{"formula": "face-centered cubic Pt", "case": "-1.5% biaxial strain in (001), no Poisson relaxation", "xc": "PBE", "density of states within about 0.2 eV of the Fermi level [states/eV per atom]": 1.808, "mean Fermi velocity [10⁵ m/s]": 4.171, "energy relative to the unstrained cell [meV/atom]": 12.19, "mean in-plane stress, positive in tension [GPa]": -8.525}
{"formula": "LaPt3B", "sg": "P6/mmm", "xc": "PBE", "volume [Å³ per atom]": 17.9}